Calculated properties

crystal & space group & system & theory & cell volume per atom [Å³/atom] \\
\hline
CsGaCdBr$_{6}$ & P312 & - & mBEEF & 38.3 \\
Mn$_{3}$FeNi$_{2}$Ge$_{2}$ & Fmmm & - & PBEsol & 11.6 \\
Fr4Na4Te3Se & I4mm & - & HSE06 & 40.3 \\
Fe$_{2}$SiGe & P4/mmm & - & PBEsol & 10.9 \\
CrSnO$_{2}$ & P6$_{3}$/mmc & - & PET-OMat-S (machine-learned potential) & 13.9 \\
GeSi$_{2}$C$_{3}$ & Cm & - & PBEsol & 11.2 \\
YRh$_{2}$GaBC & Fmm2 & - & OFR2 & 14.4 \\
HgZn4Te5 & I-4m2 & at 6 GPa & TM & 26.5 \\
V2AlC MAX phase & P63/mmc & - & PBEsol & 11.7 \\
Cu$_{4}$In$_{3}$GaO$_{8}$ & P-3m1 & - & r2SCAN & 13.0 \\
TiNbZn$_{6}$ & P4/mmm & - & optB86b-vdW & 14.8 \\
Ga$_{4}$As$_{2}$PSb & I-4 & - & r2SCAN & 23.5 \\